Simulation summary

Crystal & Method & Remark & Transition-state energy with the helper on nitride [eV] & Relative contribution of the additive-assisted pathway to the total nitride etch rate & ETS (additive-assisted, on oxide) [eV] & log10 of the nitride selectivity \\
\hline
HF with trifluoroacetic acid, 120 °C, 1000 Pa & PySCF (B3LYP, small basis) & the pressure is the additive's, beside 1,000 Pa of HF & -0.44 & 0.98 & 0.11 & 6.10 \\